{"compound": "t-HfO₂ (112) slab in vacuum (P42/nmc, 10 cation layers)", "system": "Miller indices referred to a 3.6 × 3.6 × 5.2 Å cell, clean surface", "method": "one-shot HSE06 on r2SCAN+rVV10 orbitals and geometries", "remark": "not checked against measurements; the film left that phase as it relaxed, and what it became depends on the search; the k-mesh can miss a band edge", "E_vac − E_VBM averaged over both surfaces [eV]": 6.61, "E_vac − E_CBM averaged over both faces [eV]": 1.38, "calculated band gap Eg (counting any surface states) [eV]": 5.2}
{"compound": "(101) surface of α-cristobalite SiO₂ with a single-silanol density of 4.9 nm⁻²", "system": "C atom (in C9H24HfN3; bonded to 3 H and N; one of 3 alike) of the adsorbed product of the step O-H* + Hf(NEtMe)4 → O-Hf(NEtMe)3* + HNEtMe, surface coverage 0.61 nm⁻²", "method": "HSE06 ΔSCF on r2SCAN+rVV10 geometries", "remark": "its lab check passed, but had no case like this; the product may have lower forms", "C 1s core-level binding energy (CLBE, from the surface's pre-adsorption vacuum level, aligned to one measured peak) [eV]": 290.58}
{"compound": "the asymmetric 50.1° grain boundary (2 -3 0)/(-2 8 -7) (Σ39) in bcc Mo", "method": "r2SCAN", "remark": "not checked against measurements", "γGB [J m⁻²]": 2.18}
{"compound": "(OH + H)/Si(100)-(2×1) (one pair per dimer, all OH on one side of the row)", "system": "surface O atom (bonded to Si; accepting an H bond from N, accepting an H bond from O; level with the adsorbate-free surface's top heavy atom) beside reacted Sn(NMe2)4 (split into C6H19N3Sn (with H from the slab, on Si) and C2H6N (on Si)), surface coverage 0.85 nm⁻²", "method": "HSE06 ΔSCF on r2SCAN+rVV10 geometries", "remark": "its lab check passed, but had no case like this; other products may be lower", "O 1s core-level binding energy (CLBE, from the surface's pre-adsorption vacuum level, aligned to one measured peak) [eV]": 533.47}
{"compound": "amorphous InGaZnO4 (cooled at 3 K/ps)", "system": "Zn atom (bonded to 4 O; 3.17 Å from the defect) at an O vacancy holding one H (charge +1; as H on metal; the missing O was bonded to 1 In, 1 Ga and 2 Zn; nearest metals Zn at 1.7 Å, Zn at 1.8 Å, Ga at 2.1 Å, In at 3.0 Å and Zn at 3.2 Å)", "method": "r2SCAN", "remark": "not checked against measurements; a learned potential made the glass; includes a lasting rearrangement of the glass; without the cell's charged background, about 0.2 eV higher per unit of positive charge; with the core hole its sign may differ", "initial-state ΔBE(Zn 1s) vs. the Zn mean in the defect-free film [eV]": 0.86, "initial-state zinc 1s core-electron binding energy minus that of the same atom without the defect [eV]": 0.67}
{"compound": "an antiparallel bilayer of SnS2 sliding from AbC AcB to AbC BaC stacking", "system": "under a vertical pressure of 2 GPa, sites lettered from the bottom, anions in capitals", "method": "LDA", "remark": "not checked against measurements", "C11 (2D, monolayer) [N/m]": 77.5, "C12 (2D, monolayer) [N/m]": 18.6}
{"compound": "TaB2", "space_group": "P6/mmm", "system": "H migration by the interstitial mechanism, no tunneling, in the slowest direction, along [001]", "method": "PBEsol + harmonic transition-state theory on rescaled r2SCAN geometries and vibrations", "remark": "not checked against measurements; the real crystal is probably full of vacancies, unlike this ideal one; most of the impurity would be trapped at vacancies, so a measured diffusivity would be lower", "log10 diffusivity (m²/s, T = 100 °C)": -22.9, "log10 diffusivity (m²/s, T = 400 °C)": -15.2, "log10 diffusivity (m²/s, T = 800 °C)": -11.7, "Arrhenius activation energy Ea of diffusion at 400 °C [eV]": 1.27, "log10 of the diffusion pre-exponential factor D0 (m²/s) at 400 °C": -5.7}
{"compound": "conversion of the ring species cyclo[CH₂CH₂CH₂CHCH]* to cyclo[CH₂CH₂CHCHCH]* with release of H* onto W(110)", "method": "rev-vdW-DF2", "remark": "not checked against measurements", "reaction energy E_rxn, non-interacting separate adsorbates [eV]": -0.29}
{"compound": "VSi2", "space_group": "P6222", "system": "Si vacancy", "method": "PBEsol + defect scattering theory", "remark": "not checked against measurements; only the initial slope, as a whole at.% may add far less", "isotropic average of the dilute-limit defect resistivity per at.% [μΩ cm per at.%]": 43.6}
{"compound": "non-crystalline In–Ga–Zn oxide with [In]:[Ga]:[Zn] = 1:4:1", "system": "Ga atom (bonded to 5 O; to 6 O without the defect; 2.17 Å from the defect) at an O vacancy holding one H (charge +1; as H on metal; the missing O was bonded to 3 Ga; nearest metals Ga at 1.8 Å, Ga at 2.0 Å, Ga at 2.2 Å, Ga at 3.1 Å and Zn at 3.1 Å)", "method": "r2SCAN", "remark": "not checked against measurements; a learned potential made the glass; without the cell's charged background, about 0.2 eV higher per unit of positive charge; with the core hole its sign may differ", "initial-state ΔBE(Ga 1s) vs. the Ga mean in the defect-free film [eV]": 0.55, "initial-state gallium 1s core-electron binding energy minus that of the same atom without the defect [eV]": 0.51}
{"compound": "2,2,6,6-tetramethyl-3,5-heptanedione (enol) adsorbed on Si0.5Ge0.5(100)-(2×1), with one H on each dimer atom", "system": "coverage 0.41 per nm², reacted: C11H21O2 (with H from the surface, on Si)", "method": "HSE06-D3//r2SCAN+rVV10", "remark": "not checked against measurements; one random arrangement of the alloy; other products may be lower", "ΔE_ads, reactive, from the gas phase (exothermic < 0) [eV]": -1.52}
{"compound": "bare NiSi(010), in the setting Pnma, whose b is the shortest axis", "system": "surface Si atom (bonded to 4 Ni and Si, and to S of the adsorbate; level with the adsorbate-free surface's top heavy atom) beside reacted MeSH (split into CH3S (on Si) and H (on Si)), coverage 0.89 per nm²", "method": "PBEsol ΔSCF on r2SCAN+rVV10 geometries", "remark": "its lab check passed, but had no case like this; the thin slab distorts; the surface is metastable, as it has a lower form; other products may be lower", "Si 2p3/2 core-level binding energy relative to EF (calibrated against one experimental peak) [eV]": 99.74, "Si 2p3/2 binding energy shift relative to the substrate peak [eV]": -0.02}
{"compound": "bare TiSi₂ (001) substrate (C54 phase)", "system": "C atom (bonded to H, 2 C and Co, and to Ti of the surface; C-C 1.45 Å, C-Co 2.00 Å, C-surface Ti 2.45 Å) of intact adsorbed CoCp2, surface coverage 0.64 nm⁻²", "method": "PBEsol ΔSCF on r2SCAN+rVV10 geometries", "remark": "its lab check passed, but had no case like this; the thin slab distorts; the surface is metastable, as it has a lower form; partly dissociated, with a bond stretched by over 18%", "C 1s core-level binding energy relative to EF (calibrated against one experimental peak) [eV]": 284.38}
{"compound": "bare rutile-phase TiO₂ (110) substrate", "system": "N atom (in C2H6N; bonded to 2 C, and to Ti of the surface) of the adsorbed product of the step Hf(NMe2)4 → Hf(NMe2)3* + NMe2*, surface coverage 0.87 nm⁻²", "method": "r2SCAN ΔSCF on r2SCAN+rVV10 geometries", "remark": "not checked against measurements; the product may have lower forms", "N 1s XPS peak shift in binding energy, with N bonded to 2 C and one Hf in vapor-phase Hf(NMe2)4 set to zero [eV]": 0.59, "ΔBE_initial(N 1s) relative to N bound to 2 C and Hf in gas-phase TDMAHf [eV]": 2.29, "ΔBE_final-state(N 1s) vs. N bonded to 2 C and Hf in Hf(NMe2)4(g) [eV]": -1.70}
{"compound": "second intermediate in the aqueous cleavage of the Si-N bond of Si(NH2)2-NH in the ring Si(NH2)2NH(SiH2NH)2 (a cluster model of silicon nitride) by acid hydrolysis with H3O⁺", "system": "3 further explicit waters, etchant at 1 mol/L, associative path; at this point: adduct", "method": "ωB97M-V/SMD//B3LYP-D4", "WBI(Si–N_leaving)": 0.70, "IAO charge on the central Si atom [e]": 1.73, "intrinsic atomic orbital (IAO) charge of the departing nitrogen [e]": -1.18, "Wiberg bond index of the newly formed Si–O bond": 0.70}
{"compound": "gas-phase reaction HfCp2Me2 + H2O → HfCpMe2(OH) + CpH", "method": "transition-state theory on CCSD(T)//PBE0-D3(BJ)", "remark": "not checked against measurements; the barrier from the reactants' complex may be much higher", "log10(k′/s⁻¹), with k′ the pseudo-first-order rate constant at 100 Pa co-reactant and 200 °C": -8.0, "log10(k′/s⁻¹), with k′ the pseudo-first-order rate constant at 100 Pa co-reactant and 300 °C": -6.1, "log10(k′/s⁻¹), with k′ the pseudo-first-order rate constant at 100 Pa co-reactant and 400 °C": -4.7}
{"compound": "Cl-doped amorphous Ga-Zn-O (one Cl_O, Ga:Zn = 2:1)", "system": "O site, first coordination shell in the undefected structure: 3 Ga at 1.86, 1.92, 2.02 Å", "method": "HSE06", "remark": "a learned potential made the glass; not checked against measurements; one site in one model", "transition level (−/+) below Ec [eV]": -0.03}
{"compound": "rutile SnO₂", "system": "Fe_Sn center, charge +1, spin 3/2, about D2h symmetry, nucleus: Sn with 6 O at 2.05 to 2.15 Å, 3.72 Å from the atom with the most spin, mean of 4 alike", "method": "PBEsol on HSE06 geometries", "remark": "the ground state is unsure; the isotropic part lacks core polarization", "isotropic ¹¹⁹Sn hyperfine coupling constant A_iso [MHz]": -3.93, "anisotropic ¹¹⁹Sn hyperfine coupling constant b (A∥ = a + 2b) [MHz]": -0.72}
{"compound": "OH adsorbed on 4H-SiC(0001), with one OH on each top Si atom", "system": "molecular adsorption, coverage 1.02 nm⁻²", "method": "rev-vdW-DF2//r2SCAN+rVV10", "remark": "not checked against measurements; a self-trapped state could be lower; the gap nearly closes, so it's sensitive to the cell and method; an idealized termination; at best metastable, as a reacted form is lower in r2SCAN+rVV10", "adsorption energy, negative when adsorption is favourable [eV]": -0.89}
{"compound": "HfO₂ with the monoclinic P21/c structure, Nd acceptors on 6.25% of the cation sublattice, O-site vacancies (1.56%) providing charge compensation", "system": "fully relaxed Hf₃₀Nd₂O₆₃ supercell, one special quasi-random structure", "method": "LDA", "remark": "not checked against measurements", "orientationally averaged ε∞": 4.96}
{"compound": "adsorbed acetylacetonate decomposing to CH₃C(O)CC(CH₃)O* + H* on an Al/Rh-terminated RhAl(110) slab", "system": "acac: acetylacetonate", "method": "rev-vdW-DF2", "dTS(C-H), breaking bond [Å]": 1.57, "imaginary frequency of the transition state (magnitude, rigid slab) [cm^-1]": 894, "Q_ads^TS (Bader, net) [e]": -1.19, "ZPE correction to Ea,fwd [eV]": -0.13}
{"compound": "MoSi2", "space_group": "I4/mmm", "system": "cleavage on the (112) plane, C11b structure, cut between atomic planes 0.67 Å apart, with Si outermost on both sides", "method": "r2SCAN", "cohesive stress at a rigid separation of 0.15 Å [GPa]": 20.9, "cohesive stress at a rigid separation of 0.3 Å [GPa]": 33.3, "cohesive stress at a rigid separation of 0.45 Å [GPa]": 39.8, "cohesive stress at a rigid separation of 0.6 Å [GPa]": 42.4, "cohesive stress at a rigid separation of 0.67 Å [GPa]": 42.6, "cohesive stress at a rigid separation of 0.8 Å [GPa]": 41.7}
{"compound": "single gas-phase pair of neutral Kr and Mo atoms", "system": "lowest-energy state found, with respect to the isolated atoms", "method": "scalar-relativistic LDA", "remark": "not checked against measurements", "interatomic potential at 0.7 Å [eV]": 731.3, "interatomic potential at 0.8 Å [eV]": 459.3, "interatomic potential at 0.9 Å [eV]": 295.4, "interatomic potential at 1 Å [eV]": 191.4, "interatomic potential at 1.1 Å [eV]": 125.3, "interatomic potential at 1.2 Å [eV]": 82.33}
{"compound": "single adsorbed Ru atom at a B step on Ru(0001) with a triangular microfacet and an ordered Cu in every third edge site", "method": "transition-state theory on r2SCAN+rVV10 with PBEsol's prefactor", "remark": "this method missed its lab check on barriers; the program warned about an electronic state; functionals disagree on its spin; the slab's magnetism may be an artefact; the added element's arrangement is assumed", "downhill hop rate across the step edge, per path, 25 °C [s⁻¹]": 0.12, "downhill hop rate across the step edge, per path, 100 °C [s⁻¹]": 57, "downhill hop rate across the step edge, per path, 250 °C [s⁻¹]": 66000, "downhill hop rate across the step edge, per path, 400 °C [s⁻¹]": 3.3e+06}
{"compound": "gas-phase reaction GaBr3 → GaBr2 + Br", "method": "a collision-limit estimate on r2SCAN-D4//PBE0-D3(BJ)", "remark": "not checked against measurements", "upper-limit estimate of log10(k∞ / s⁻¹) at T = 200 °C": -19.6, "upper-limit estimate of log10(k∞ / s⁻¹) at T = 300 °C": -13.2, "upper-limit estimate of log10(k∞ / s⁻¹) at T = 400 °C": -8.7}
{"compound": "the gas-phase protolysis SiH2Cl2 + HCOOH → SiH2ClOCHO + HCl", "method": "transition-state theory with Eckart tunneling on PW6B95-D3(BJ)//ωB97X-D3(BJ)", "remark": "the same calculation in ωB97M-V missed its lab check on rates", "common logarithm of the high-pressure limiting rate coefficient in cm³ molecule⁻¹ s⁻¹ at 100 °C": -23.9, "common logarithm of the high-pressure limiting rate coefficient in cm³ molecule⁻¹ s⁻¹ at 200 °C": -22.0, "common logarithm of the high-pressure limiting rate coefficient in cm³ molecule⁻¹ s⁻¹ at 300 °C": -20.6, "common logarithm of the high-pressure limiting rate coefficient in cm³ molecule⁻¹ s⁻¹ at 400 °C": -19.7}
{"compound": "Zn-site-doped ZnO (P63mc, [Ti]/([Ti]+[Zn]) = 6.25%, N_Ti = 2.6×10²¹ cm⁻³)", "system": "neutral dopants in a periodic supercell, undoped r2SCAN lattice parameters, without SOC", "method": "TASK on r2SCAN geometries", "remark": "the same calculation in HSE06 missed its lab check; dopant states pin the Fermi level, so the carrier count is an estimate", "m*_opt ∥ c (undoped host, rigid bands, same n) [mₑ]": 0.513, "optical mass tensor component normal to c for undoped host bands rigidly filled to the same electron density [mₑ]": 0.535}
{"compound": "beta-Si3N4", "space_group": "P63/m", "system": "Au on Si's site, in the growth that favours it most, with chemical potentials relative to the elements of 0 eV for Au and -1.6 eV for Si", "method": "r2SCAN with HSE06 band edges", "remark": "not converged with the cell's size; not checked against measurements", "defect formation energy of the +1 charge state for EF at the valence band edge [eV]": 8.37, "defect formation energy of the 0 charge state for EF at the valence band edge [eV]": 9.07, "defect formation energy of the -1 charge state for EF at the valence band edge [eV]": 10.63, "defect formation energy of the -2 charge state for EF at the valence band edge [eV]": 13.23, "energy of defect formation with the Fermi level at the gap centre [eV]": 7.46}
{"compound": "SiF2I adsorbed on Si-terminated NbSi2(10-12)", "method": "optB88-vdW//rev-vdW-DF2", "remark": "the same calculation in rev-vdW-DF2 missed its lab check; some starts fell apart, so it may be short-lived", "formation energy (gas-phase reference states: HF, SiH₄, HI, H₂) [eV]": -4.31}